Simulation summary

## Ba2MgInZn2Ga4 (space group C222, no. 21), (001) in-plane biaxial strain of -1.5%, no out-of-plane cell relaxation
DFT-PBEsol results
lowest optical-branch frequency at the BZ center (negative for an imaginary mode): 54.22 1/cm

## CaCdZn5Se7 (space group R3m, no. 160)
DFT-HSE06 results
calculated band-gap energy: 2.13 eV